Computed values

LaInTe2 (Amm2) | r2SCAN+rVV10 | mean phonon frequency (La): 103 cm-1 | mean phonon frequency (In): 87 cm-1 | mean phonon frequency (Te): 97 cm-1
ZnAl$_{2}$Se$_{2}$S$_{2}$ (C2) | r2SCAN | mean phonon frequency (Zn): 143 cm-1 | mean phonon frequency (Al): 324 cm-1 | mean phonon frequency (Se): 155 cm-1 | mean phonon frequency (S): 259 cm-1
Nd2O2(CN2) (P-3m1) | r2SCAN | mean phonon frequency (Nd): 148 cm-1 | mean phonon frequency (C): 846 cm-1 | mean phonon frequency (O): 413 cm-1 | mean phonon frequency (N): 544 cm-1
Mo3Se4 (R-3) | r2SCAN | mean phonon frequency: 168 cm-1 | Debye temperature of the mean phonon frequency: 323 K | widest phonon gap: 9 cm-1 | zero point energy: 31.3 meV/atom | isochoric specific heat at 298 K: 0.272 J/(g K) [experimental value: Debye temperature = 177 K (Chevrel phase, ceramic, calorimetric, nominal Mo6.3Se8 sample, heat pulse calorimetry)]